DFT results

## MoRh3Al2 (1 1 0) in P4/mmm, 6.1 Å thick layer
DFT-HSE06 results
remark: doubtful: it includes the strain energy of another functional's geometry
surface formation energy: 2.46 J m⁻²

## magnesium titanate (1 0 0) in P-1, 10.0 Å thick layer
DFT-HSE06 results
surface formation energy: 0.81 J m⁻²

## ordered Zr0.5Ti0.5O2 (0 0 1) in C2/m, 21.7 Å thick layer
DFT-r2SCAN results
surface formation energy: 1.40 J m⁻²

## rubidium hexabromotellurate (1 0 1) in I4/m, 18.6 Å thick layer
DFT-HSE06 results
surface formation energy: 0.05 J m⁻²

## Cd2HgS2Se (1 0 0) in Cmc21, 6.3 Å thick layer
DFT-PBEsol results
surface formation energy: 0.39 J m⁻²

## Ca2Rh (1 0 1) in I4/mcm, 4.6 Å thick layer
DFT-PBEsol results
surface formation energy: 0.74 J m⁻²

## TaPt2 in I4/mmm, (001) surface, 4.2 Å film
PET-MAD-S 1.6 (machine-learned potential) results
surface formation energy: 2.35 J m⁻²

## BaPd2SnSb (0 1 0) in P21/m, 7.0 Å thick layer
PET-OMat-S (machine-learned potential) results
surface formation energy: 0.60 J m⁻²

## Sc2Ru3Al (1 0 0) in Cmmm, 10.8 Å thick layer
rev-vdW-DF2 results
remark: doubtful: it includes the strain energy of another functional's geometry
surface formation energy: 2.23 J m⁻²

## Cs2HgSnTe4 (1 0 0) in I-42m, 4.5 Å thick layer
DFT (LDA) results
remark: doubtful: it includes the strain energy of another functional's geometry
surface formation energy: 0.28 J m⁻²

## Cs3H2F in I4/mmm, (110) surface, 12.2 Å film
PET-MAD-S 1.6 (machine-learned potential) results
surface formation energy: 0.12 J m⁻²

## Pt5Cu in C2/m, (100) surface, 11.6 Å film
r2SCAN+SOC results
remark: doubtful: it includes the strain energy of another functional's geometry
surface formation energy: 1.94 J m⁻²

## CsSnSb (11-20) in P63mc, 9.0 Å thick layer
DFT-r2SCAN results
surface formation energy: 0.32 J m⁻²

## Na3BrI2 (1 1 0) in I4/mmm, 9.4 Å thick layer
PET-OMAD-S (machine-learned potential) results
surface formation energy: 0.11 J m⁻²

## SrIrNiSb2 in P4/nmm, (100) surface, 6.8 Å film
HISS results
remark: doubtful: it includes the strain energy of another functional's geometry
surface formation energy: 0.94 J m⁻²

## Pt3Ni4 (0 1 0) in Immm, 8.9 Å thick layer
DFT-PBEsol results
surface formation energy: 2.46 J m⁻²